First-principles data

Calculations on K2AgAuZrTe4 [C222] with HSE06 yield a mean separation ⟨d⟩ between gold and its 4 closest neighbors of 2.786 Å.